DFT results

VMo2WSe8 (P3m1, no. 156) was studied in SevenNet-0 (machine-learned potential) (remark: doubtful: it includes the strain energy of another functional's geometry), where its heat of formation equals -0.68 eV per atom.

Within SevenNet-0 (machine-learned potential), RuLuCa2O6 (C2/m, no. 12) is found to have a heat of formation of -2.50 eV per atom.

Within WC, InPt6Mn (P4/mmm, no. 123) (remark: doubtful: it includes the strain energy of another functional's geometry) is found to have a heat of formation of -0.33 eV per atom.

VNi7 (P-6m2) was studied in RPA@r2SCAN (remark: doubtful: it includes the strain energy of another functional's geometry), where its heat of formation equals -0.05 eV per atom.

Within r2SCAN meta-GGA, Ba2Pt2Au2BiAsP2 (P4mm) is found to have a heat of formation of -0.79 eV per atom.

Within r2SCAN meta-GGA, Ba2ScBiSn2O9 (Cmmm) is found to have a heat of formation of -2.44 eV per atom.

cubic GeTe (Fm-3m) was studied in SCAN, where its heat of formation equals -0.04 eV per atom. In experiments on GeTe (R3m), the formation enthalpy is -33.5 kJ/mol.

Within vdW-DF2, In4PAsSb2 (Ama2, no. 40) (remark: doubtful: it includes the strain energy of another functional's geometry) is found to have a heat of formation of -0.08 eV per atom.

TiMo3SSe7 (Pm) was studied in PET-OMAD-S (machine-learned potential) (remark: doubtful: it includes the strain energy of another functional's geometry), where its heat of formation equals -0.80 eV per atom.

Within r2SCAN meta-GGA, ZrTiCu (P4/nmm) is found to have a heat of formation of -0.12 eV per atom.

PdCs2Te2 (Immm, no. 71) was studied in DFT-LDA (remark: doubtful: it includes the strain energy of another functional's geometry), where its heat of formation equals -0.83 eV per atom.

La3B2C2O2 (C2/m) was studied in SCAN (remark: doubtful: it includes the strain energy of another functional's geometry), where its heat of formation equals -1.55 eV per atom.

Hg4CdS3Te2 (Imm2, no. 44) was studied in DFT-LDA (remark: doubtful: it includes the strain energy of another functional's geometry), where its heat of formation equals -0.22 eV per atom.

CdNaCl3 (R-3, no. 148) was studied in DFT (PBEsol), where its heat of formation equals -1.41 eV per atom.

NiScO3 (R-3c, no. 167) was studied in TM (remark: doubtful: it includes the strain energy of another functional's geometry), where its heat of formation equals -2.17 eV per atom.

MoV5C4 (P4/m, no. 83) was studied in BLYP (remark: doubtful: it includes the strain energy of another functional's geometry), where its heat of formation equals -0.27 eV per atom.

Within DFT (PBEsol), GaCu8 (I4/mmm, no. 139) is found to have a heat of formation of -0.05 eV per atom.

Mo3Hf2 (R-3m, no. 166) was studied in r2SCAN+SOC (remark: doubtful: it includes the strain energy of another functional's geometry), where its heat of formation equals -0.08 eV per atom.

Within PET-OMat-S (machine-learned potential), ScAuTe2 (R-3m) is found to have a heat of formation of -0.58 eV per atom.

Within LAK, PtSnS4 (Pma2, no. 28) (remark: doubtful: it includes the strain energy of another functional's geometry) is found to have a heat of formation of -0.52 eV per atom.

Within DFT (PBEsol), SnSb4Se7 (P-3m1, no. 164) (remark: doubtful: it includes the strain energy of another functional's geometry) is found to have a heat of formation of -0.29 eV per atom.

InTaNbC (P-3m1, no. 164) was studied in r2SCAN meta-GGA, where its heat of formation equals -0.52 eV per atom.

InMoIr2 (P4/mmm) was studied in PET-MAD-S 1.6 (machine-learned potential), where its heat of formation equals -0.21 eV per atom.

Within MS2, PbTi4Sb (P-6m2, no. 187) (remark: doubtful: it includes the strain energy of another functional's geometry) is found to have a heat of formation of -0.28 eV per atom.